{"compound": "0°-aligned MoS2 bilayer undergoing interlayer slip from AbA-BcB to AbA-CaC stacking", "system": "at +2% biaxial strain, sites lettered from the bottom, anions in capitals", "method": "r2SCAN+rVV10", "remark": "not checked against measurements", "γ_DW (shear, Frenkel-Kontorova) [eV/nm]": 0.886, "tensile domain wall energy (Frenkel-Kontorova model) [eV/nm]": 1.452, "Frenkel–Kontorova width of a tensile-type domain wall [nm]": 6.28}
{"compound": "antiparallel SnSe2 homobilayer switching from AbC AcB to AbC BaC stacking by interlayer sliding", "system": "sites lettered from the bottom, anions in capitals", "method": "rev-vdW-DF2", "remark": "not checked against measurements; sensitive to the choice of valence shells", "γ_DW (shear, Frenkel-Kontorova) [eV/nm]": 0.806, "tensile domain wall energy (Frenkel-Kontorova model) [eV/nm]": 1.305, "Frenkel–Kontorova width of a tensile-type domain wall [nm]": 4.84}
{"compound": "2L BN (parallel stacking, Ab Bc → Ab Ca sliding)", "system": "at -2% biaxial strain, sites lettered from the bottom, anions in capitals", "method": "DFT-LDA", "remark": "not checked against measurements", "γ_DW (shear, Frenkel-Kontorova) [eV/nm]": 0.728, "tensile domain wall energy (Frenkel-Kontorova model) [eV/nm]": 1.224, "Frenkel–Kontorova width of a tensile-type domain wall [nm]": 11.32}
{"compound": "bilayer of WSSe (S-W-Se from the bottom) on WSSe (Se-W-S from the bottom) sliding from AbA BcB to AbA CaC stacking", "system": "sites lettered from the bottom, anions in capitals", "method": "optB86b-vdW", "remark": "not checked against measurements; sensitive to the choice of valence shells", "γ_DW (shear, Frenkel-Kontorova) [eV/nm]": 0.980, "tensile domain wall energy (Frenkel-Kontorova model) [eV/nm]": 1.543, "Frenkel–Kontorova width of a tensile-type domain wall [nm]": 6.52}
{"compound": "0°-aligned MoSe2 bilayer undergoing interlayer slip from AbA-BcB to AbA-CaC stacking", "system": "under a vertical pressure of 8 GPa, sites lettered from the bottom, anions in capitals", "method": "optB86b-vdW", "remark": "not checked against measurements; sensitive to the choice of valence shells", "γ_DW (shear, Frenkel-Kontorova) [eV/nm]": 1.787, "tensile domain wall energy (Frenkel-Kontorova model) [eV/nm]": 2.856, "Frenkel–Kontorova width of a tensile-type domain wall [nm]": 3.04}
{"compound": "a bilayer of α-In2Se3 (fourfold side up) on α-In2Se3 (fourfold side down) sliding from AbBcA BaCcB to AbBcA CbAaC stacking", "system": "sites lettered from the bottom, anions in capitals", "method": "rev-vdW-DF2", "remark": "not checked against measurements; a layer's own planes slip at some shifts, so it may keep its form only by symmetry; sensitive to the choice of valence shells", "γ_DW (shear, Frenkel-Kontorova) [eV/nm]": 0.688, "tensile domain wall energy (Frenkel-Kontorova model) [eV/nm]": 1.242, "Frenkel–Kontorova width of a tensile-type domain wall [nm]": 5.81}
{"compound": "0°-aligned WSe2 bilayer undergoing interlayer slip from AbA-BcB to AbA-CaC stacking", "system": "under a vertical pressure of 4 GPa, sites lettered from the bottom, anions in capitals", "method": "DFT-LDA", "remark": "not checked against measurements", "γ_DW (shear, Frenkel-Kontorova) [eV/nm]": 1.664, "tensile domain wall energy (Frenkel-Kontorova model) [eV/nm]": 2.592, "Frenkel–Kontorova width of a tensile-type domain wall [nm]": 3.78}
{"compound": "an antiparallel bilayer of PtS2 sliding from AbC AcB to AbC BaC stacking", "system": "at -2% biaxial strain, sites lettered from the bottom, anions in capitals", "method": "rev-vdW-DF2", "remark": "not checked against measurements; sensitive to the choice of valence shells", "γ_DW (shear, Frenkel-Kontorova) [eV/nm]": 0.858, "tensile domain wall energy (Frenkel-Kontorova model) [eV/nm]": 1.474, "Frenkel–Kontorova width of a tensile-type domain wall [nm]": 5.15}
{"compound": "antiparallel ZrSe2 homobilayer switching from AbC AcB to AbC BaC stacking by interlayer sliding", "system": "under a vertical pressure of 1 GPa, sites lettered from the bottom, anions in capitals", "method": "optB86b-vdW", "remark": "not checked against measurements; sensitive to the choice of valence shells", "γ_DW (shear, Frenkel-Kontorova) [eV/nm]": 0.744, "tensile domain wall energy (Frenkel-Kontorova model) [eV/nm]": 1.171, "Frenkel–Kontorova width of a tensile-type domain wall [nm]": 5.68}
{"compound": "antiparallel HfS2 homobilayer switching from AbC AcB to AbC BaC stacking by interlayer sliding", "system": "under a vertical pressure of 2 GPa, sites lettered from the bottom, anions in capitals", "method": "DFT-LDA", "remark": "not checked against measurements", "γ_DW (shear, Frenkel-Kontorova) [eV/nm]": 0.898, "tensile domain wall energy (Frenkel-Kontorova model) [eV/nm]": 1.396, "Frenkel–Kontorova width of a tensile-type domain wall [nm]": 5.45}
{"compound": "antiparallel SnS2 homobilayer switching from AbC AcB to AbC BaC stacking by interlayer sliding", "system": "sites lettered from the bottom, anions in capitals", "method": "DFT-LDA", "remark": "not checked against measurements", "γ_DW (shear, Frenkel-Kontorova) [eV/nm]": 0.844, "tensile domain wall energy (Frenkel-Kontorova model) [eV/nm]": 1.369, "Frenkel–Kontorova width of a tensile-type domain wall [nm]": 5.20}